DFT results

Calculations on a (112)-oriented AlInSb<sub>2</sub> surface in P-4m2, no. 115 (AlInSb2-terminated, with AlInSb2 beneath, from the bulk band edges) with r2SCAN+rVV10 yield an electron affinity of 3.8 eV.
Calculations on the (10-12) surface of InGeSe3 in P-31m (ending in Se over Se, InGe, Se and Se, from the bulk band edges) with r2SCAN+rVV10 yield an electron affinity of 5.0 eV.